According to r2SCAN+rVV10, InCaI₂Br in P2₁/m has an energy above the hull (EAH) of 66 meV per atom, an E_coh of 3.24 eV per atom, a volumetric mass density of 4.19 g/cm^3 and a spin-orbit-corrected formation energy per atom of -1.372 eV per atom.

According to r2SCAN with HSE06 band edges, a Cd substitutional on Si in beta-Si₃N₄ (remark: further charges may be stable) has a zero-phonon line for electron capture in charge state -1 of 4.10 eV, a lattice reorganization energy λ (e⁻ capture, initial q = -1) of 0.76 eV, a mean phonon energy Eph for capture of an electron by the -1 charge state of 93 meV, a Huang–Rhys factor S (lower bound, electron capture, q = -1) of 8.1, a classical barrier for nonradiative electron capture in the -1 charge state of 3.71 eV and a free-to-bound emission peak (radiative electron capture, initial q = -1) of 3.35 eV.

According to DFT (r2SCAN), the (100) surface plane of Sc₅As₂Se in Pnma (outermost layer half a layer of Sc, subsurface Se, 2 Sc, 2 As, Sc, Sc, Sc, Sc, 2 As, 2 Sc, Se, 2 Sc and Se) has an isotropic surface stress f (tensile positive) of 1.4 N/m.

According to r2SCAN+rVV10, the dilute limit of Au doping in Hf₃Te₂ in I4/mmm (remark: it replaces Te) has an E_sol at the solubility limit of 1.35 eV and a volume change of -7.4 Å³ per solute atom.